Calculated properties

r2SCAN meta-GGA gives Ac₂O₄Zn (P4/nmm) a DOS effective mass of electrons mde of 0.71 m0, an effective electron mass mn* in the direction of lowest mass of 0.36 m0, an electron effective mass in the heaviest direction of 7.27 m0, an energy separation to the next conduction band at the CBM of 0.55 eV, a hole density-of-states effective mass of 2.29 m0 and a minimum eigenvalue of the hole effective-mass tensor of 0.53 m0.
DFT (PBEsol) predicts that Li₄MoPdSi₂ (P-4m2) has a total magnetic moment per atom of 0.00 μB per atom.